First-principles data

| Crystal | Space group | System | Theory | Result | experimental value |
|---|---|---|---|---|---|
| ScCrB4 | No. 55 | - | DFT-r2SCAN | net spin moment 0.00 Bohr magnetons per atom | - |
| LaCuGa2 | No. 63 | nonmagnetic calculation | r2SCAN+rVV10 | density 7.34 g/cm³; cohesion energy 4.12 eV per atom; DOS at the Fermi level 0.292 per eV per atom | - |
| VClF3 | Aea2 | bands: r2scan | DFT-r2SCAN | bandwidth of the frontier d states 1.47 eV; largest transfer integral within the frontier d-band manifold 0.133 eV; dimensionality of the strong-hopping network 2; on-site energy spread within the frontier d manifold 0.45 eV | - |
| trimanganese silicide (Mn3Si) | No. 223 | - | DFT-PBE | bulk modulus 198 GPa | - |
| K2PtCl6-type rubidium hexachlorotellurate | - | - | r2SCAN+rVV10 | density 3.25 g/cm³; energy above the lowest-energy combination of other phases -87 meV per atom; cohesion energy 2.90 eV per atom | density = 3.146 g/cm³ |
| Na2CoMnO4 | No. 10 | - | DFT-r2SCAN | ΔE_f -1.78 eV per atom | - |
| LiAu2As | C2 | - | DFT-PBE | computed energy gap 0.15 eV | - |
| Na5EuO4 | P-42m | - | DFT-r2SCAN | density 3.51 g/cm³; energy above the lowest-energy combination of other phases 189 meV per atom; cohesion energy 3.55 eV per atom | - |